wurtzite ZnO with Na on 25% of the cation sites and B on 25% of the cation sites, stress-free, one quasi-random Zn24Na12B12O48 cell, single domain | r2SCAN+rVV10 (remark: this method missed its lab check) | piezoelectric constant d33,f of a clamped film (along c): 9.88 pm/V
wz-Zn0.67Mg0.33O with Sc and compensating vacancies on 8.33% and 4.17% of the cation lattice sites, respectively, single-domain, fully relaxed Zn26Mg16Sc4O48 supercell, one special quasi-random structure | DFT-r2SCAN (remark: the same calculation in r2SCAN+rVV10 missed its lab check; functionals disagree widely) | piezoelectric constant d33,f of a clamped film (along c): 17.50 pm/V
Pca2₁ HfO2 with Al on 12.5% and Mo on 6.25% of the cation sites, stress-free, one Hf26Al4Mo2O64 SQS, monodomain, 1 = long axis, 3 = polarization direction with fluorite as the nonpolar reference | DFT-PBEsol (remark: not checked against measurements) | piezoelectric constant d33,f of a clamped film (along c): -5.58 pm/V
Pca2₁ Hf0.5Zr0.5O2 with Ba on 6.25% and W on 6.25% of the cation sites, stress-free, one Hf14Zr14Ba2W2O64 SQS, monodomain, 1 = long axis, 3 = polarization direction with fluorite as the nonpolar reference | DFT (LDA) (remark: not checked against measurements) | piezoelectric constant d33,f of a clamped film (along c): -6.08 pm/V
polar orthorhombic (Pca21) ZrO2 with Sn on 6.25% of the cation sites, (111) film at -2% biaxial strain, one quasi-random Zr30Sn2O64 cell, single domain, axis 1 the long one and 3 along the polarization as counted from fluorite | DFT-r2SCAN (remark: not checked against measurements) | piezoelectric constant d33,f of a clamped film (along its normal): -3.91 pm/V